Formula; Space group; Case; Theory; Remark; Result
Mo3Pt4Co; Cmm2; on the lattice of Mo3Ru4Co; WC; -; DOS near E_F (about ±0.2 eV) 0.905 states/eV per atom
Y4LuP5; I4/m; -; GGA-PBEsol; -; DOS near E_F (about ±0.2 eV) 0.118 states/eV per atom
WAg; Pm-3m; -; r²SCAN; -; "DOS near E_F (about ±0.2 eV) 1.188 states/eV per atom; mean Fermi speed 3.897 10⁵ m/s"
NaHg; R-3m; -; rSCAN; -; "DOS near E_F (about ±0.2 eV) 0.415 states/eV per atom; mean Fermi speed 9.609 10⁵ m/s"
HoTlSe2; R-3m, no. 166; -; r2SCAN+SOC; -; "DOS near E_F (about ±0.2 eV) 0.625 states/eV per atom; highest spin magnetic moment among all atomic sites 3.741 μ_B; maximum absolute site-resolved orbital moment m_orb 1.001 μ_B"
Au3Al5; Pmmm, no. 47; -; GGA-PBEsol; -; DOS near E_F (about ±0.2 eV) 0.338 states/eV per atom
ZnRhSi2; P4/nmm; +1.5% uniaxial strain along [010]; HSE; -; "DOS near E_F (about ±0.2 eV) 0.242 states/eV per atom; energy difference ΔE with respect to the unstrained lattice 0.433 meV atom⁻¹; longitudinal stress in uniaxial tension (+) or compression (−) 0.191 GPa"
Ca2PdAu3In2; P3m1, no. 156; at 1 GPa; rMGGAC; doubtful: the run may have ended in a false, metastable or unconverged electronic or spin state; DOS near E_F (about ±0.2 eV) 0.458 states/eV per atom
HfTi2Cr2N5; R3m, no. 160; +2.4% (0001) biaxial strain; HSE; -; "DOS near E_F (about ±0.2 eV) 0.158 states/eV per atom; spin polarisation near the Fermi level -20.62 %; highest spin magnetic moment among all atomic sites 2.614 μ_B; energy difference ΔE with respect to the unstrained lattice 19.87 meV atom⁻¹; mean biaxial stress (tension positive) 13.26 GPa"
Mg5PdIn2; I4/mmm, no. 139; -; LDA; doubtful; DOS near E_F (about ±0.2 eV) 0.334 states/eV per atom
Al2NO; R-3m, no. 166; -; r²SCAN; -; "DOS near E_F (about ±0.2 eV) 0.229 states/eV per atom; mean Fermi speed 6.443 10⁵ m/s"
NbCr4Mo2; R-3m, no. 166; in the VCr4Mo2 lattice; r²SCAN; -; DOS near E_F (about ±0.2 eV) 0.579 states/eV per atom
RbGeO; I4/mmm; at 1 GPa; optB88-vdW; -; DOS near E_F (about ±0.2 eV) 0.186 states/eV per atom
SrPd2Si2; P4/nmm, no. 129; -; GGA-PBEsol; -; DOS near E_F (about ±0.2 eV) 0.457 states/eV per atom
AgScInAl; Pmmm, no. 47; under uniaxial strain of -1.5% in the [010] direction; GGA-PBEsol; -; "DOS near E_F (about ±0.2 eV) 0.519 states/eV per atom; mean Fermi speed 6.142 10⁵ m/s; energy difference ΔE with respect to the unstrained lattice 1.450 meV atom⁻¹; longitudinal stress in uniaxial tension (+) or compression (−) -1.564 GPa"
cobalt monoselenide; P4_2/mmc, no. 131; -; r²SCAN; doubtful; "DOS near E_F (about ±0.2 eV) 0.992 states/eV per atom; mean Fermi speed 2.639 10⁵ m/s"
FePd4Ni4; C2/m; +2% biaxial strain in the (100) plane; r²SCAN; -; "DOS near E_F (about ±0.2 eV) 0.915 states/eV per atom; spin polarisation near the Fermi level -76.02 %; highest spin magnetic moment among all atomic sites 3.482 μ_B; energy difference ΔE with respect to the unstrained lattice 10.29 meV atom⁻¹; mean biaxial stress (tension positive) 6.262 GPa"
HfFe2Al; Fm-3m, no. 225; +2% axial strain along [110] at fixed cross-section; r²SCAN; -; "DOS near E_F (about ±0.2 eV) 1.175 states/eV per atom; mean Fermi speed 2.523 10⁵ m/s; spin polarisation near the Fermi level -57.06 %; highest spin magnetic moment among all atomic sites 2.088 μ_B; energy difference ΔE with respect to the unstrained lattice 20.74 meV atom⁻¹; longitudinal stress in uniaxial tension (+) or compression (−) -5.288 GPa"
IrPtNi3Al5; P4mm, no. 99; +1.2% (001) biaxial strain; TASK; -; DOS near E_F (about ±0.2 eV) 0.305 states/eV per atom
D019 V3Sn; -; -1.5% (0001) biaxial strain; r²SCAN; -; "DOS near E_F (about ±0.2 eV) 1.212 states/eV per atom; energy difference ΔE with respect to the unstrained lattice 6.453 meV atom⁻¹; mean biaxial stress (tension positive) -4.428 GPa"
W2Nb2C3; C2/m, no. 12; -; GGA-PBEsol; -; DOS near E_F (about ±0.2 eV) 0.387 states/eV per atom
Ag2MoBr6; R-3, no. 148; under uniaxial strain of +1% in the [11-20] direction; BEEF-vdW; -; "DOS near E_F (about ±0.2 eV) 0.546 states/eV per atom; spin polarisation near the Fermi level 98.79 %; highest spin magnetic moment among all atomic sites 1.930 μ_B"
ZrWSe2Te2; P-3m1, no. 164; -; LDA+SOC; -; DOS near E_F (about ±0.2 eV) 0.511 states/eV per atom
Eu3HgSTe3; R3m; -; SCAN+rVV10; -; "DOS near E_F (about ±0.2 eV) 1.510 states/eV per atom; spin polarisation near the Fermi level 98.95 %; highest spin magnetic moment among all atomic sites 6.611 μ_B"